compound	symmetry	case	functional	result
ordered TiIn0.8Al0.2	P4/mmm	(101) surface, film 5.8 angstroms in thickness	HSE06 hybrid DFT	vacuum work function 3.43 eV
Fe4Co3Ni	Pmmm	neutral antisite Ni on the Fe sublattice (next to 4 Co and 4 Ni), simulation box of 32 atoms	BEEF-vdW	density of states N(E) averaged over approximately EF ± 0.4 eV 0.897 states/eV per atom; spin polarization near the Fermi level -69.14 %; total spin moment ms of the cell 64.48 Bohr magnetons; largest on-site spin moment 2.741 Bohr magnetons